When AlFeLa2O6 (I4/m) (-1.5% biaxial strain in the (110) plane) is calculated with DFT (PBE) (remark: doubtful: the cells may be in different spin or electronic states, so their differences needn't come from the stated change), the mean density of states in a window of roughly ±0.2 eV centred on EF is 0.513 states/eV per atom, the spin polarisation near the Fermi level is -100 %, the largest single-site spin moment (m_max) is 0.881 μ_B, the strain energy is -24.04 meV per atom and the mean in-plane stress (negative in compression) is -2.683 GPa.

When SrMgCuAs2 (P3m1) (on the lattice of SrMgCuSb2) is calculated with RPBE, the mean density of states in a window of roughly ±0.2 eV centred on EF is 0.608 states/eV per atom.

When CoIrGeSi (P21) is calculated with DFT-LDA (remark: doubtful: the average over energy may be far from the value at the Fermi level itself, and can even change the other way), the mean density of states in a window of roughly ±0.2 eV centred on EF is 0.349 states/eV per atom.

When Fe2Pt2Pd3 (I4/mmm) is calculated with DFT (PBE) (remark: doubtful), the mean density of states in a window of roughly ±0.2 eV centred on EF is 1.314 states/eV per atom.

We ran DFT (r2SCAN) on Ta3SiC4 (P-43m) and found that its mean density of states in a window of roughly ±0.2 eV centred on EF is 0.493 states/eV per atom.

We ran DFT (PBEsol) on MoGeSi (Fdd2) and found that its mean density of states in a window of roughly ±0.2 eV centred on EF is 0.302 states/eV per atom.

When La2CoSnO6 (Fm-3m) (at 5 GPa) is calculated with DFT-LDA, the mean density of states in a window of roughly ±0.2 eV centred on EF is 0.157 states/eV per atom and the largest single-site spin moment (m_max) is 0.000 μ_B.

When Hf2AuAl3 (R-3m) (+2.4% biaxial strain in the (11-20) plane, other dimensions held) is calculated with DFT-LDA, the mean density of states in a window of roughly ±0.2 eV centred on EF is 0.708 states/eV per atom, the strain energy is 20.41 meV per atom and the mean in-plane stress (negative in compression) is 7.759 GPa.

When moncheite (platinum ditelluride) is calculated with LDA+SOC, the mean density of states in a window of roughly ±0.2 eV centred on EF is 0.455 states/eV per atom and the average Fermi velocity is 5.619 10⁵ m/s.

We ran LDA (VWN) on W4N3 (I4/mmm) and found that its mean density of states in a window of roughly ±0.2 eV centred on EF is 0.686 states/eV per atom.

When Co2GeSi (P21/m) is calculated with SCAN, the mean density of states in a window of roughly ±0.2 eV centred on EF is 0.256 states/eV per atom, the spin polarisation near the Fermi level is 3.24 % and the largest single-site spin moment (m_max) is 0.620 μ_B.

When AlTlAs2 (P4/mmm) (at 1.5 GPa) is calculated with revPBE (remark: doubtful), the mean density of states in a window of roughly ±0.2 eV centred on EF is 0.397 states/eV per atom.

When SnHfSe4 (Cmmm) is calculated with DFT (PBEsol), the mean density of states in a window of roughly ±0.2 eV centred on EF is 0.184 states/eV per atom and the energy per atom referenced to the R-3m structure is -38.06 meV per atom.

We ran AM05 on CdSnSe2 (P4mm) and found that its mean density of states in a window of roughly ±0.2 eV centred on EF is 0.215 states/eV per atom and its average Fermi velocity is 4.497 10⁵ m/s.

When BiGa3Hg3Li (P4mm) (on the lattice of LiTl3Ga3Bi) is calculated with DFT (PBE), the mean density of states in a window of roughly ±0.2 eV centred on EF is 0.466 states/eV per atom.

When SbVAs2F2 (P-6m2) (on the lattice of SbNbAs2F2) is calculated with LDA+U, the mean density of states in a window of roughly ±0.2 eV centred on EF is 0.429 states/eV per atom.

When Mo3Ag (P4/mmm) is calculated with DFT (PBEsol), the mean density of states in a window of roughly ±0.2 eV centred on EF is 0.924 states/eV per atom, the Voigt–Reuss–Hill shear modulus is 69.82 GPa, the Hill-averaged Young's modulus is 188.3 GPa, the elastic stiffness constant C11 is 257.9 GPa, the elastic stiffness constant C12 is 189.4 GPa and the elastic stiffness constant C13 is 179.2 GPa.

We ran DFT (PBEsol) on PbSiSb2 (R3m) (on the lattice of PbSiBi2) and found that its mean density of states in a window of roughly ±0.2 eV centred on EF is 0.467 states/eV per atom.

When AlCuCoRh (F-43m) is calculated with DFT (PBEsol), the mean density of states in a window of roughly ±0.2 eV centred on EF is 1.031 states/eV per atom, the average Fermi velocity is 2.460 10⁵ m/s, the spin polarisation near the Fermi level is -71.57 %, the largest single-site spin moment (m_max) is 0.916 μ_B, the direction-averaged Drude plasma frequency is 4.580 eV and the direction-averaged ρλ is 9.366 10⁻¹⁶ Ω m².

We ran DFT (PBE) on hcp copper and found that its mean density of states in a window of roughly ±0.2 eV centred on EF is 0.330 states/eV per atom and its average Fermi velocity is 9.741 10⁵ m/s.

When metallic silver (Ag) (Im-3m) is calculated with SCC-DFTB (tight binding), the mean density of states in a window of roughly ±0.2 eV centred on EF is 0.350 states/eV per atom, the average Fermi velocity is 11.50 10⁵ m/s and the energy relative to fcc is 17.58 meV per atom.

When Ta3Hf2C5 (I4/mmm) (on the lattice of Ta3Ti2C5) is calculated with DFT (r2SCAN), the mean density of states in a window of roughly ±0.2 eV centred on EF is 0.245 states/eV per atom.

When Co6TaTi (P4/mmm) is calculated with DFT (PBEsol), the mean density of states in a window of roughly ±0.2 eV centred on EF is 1.061 states/eV per atom.

When W2Mo3 (C2/m) (+2% uniaxial strain along [001]) is calculated with DFT-LDA, the mean density of states in a window of roughly ±0.2 eV centred on EF is 0.581 states/eV per atom.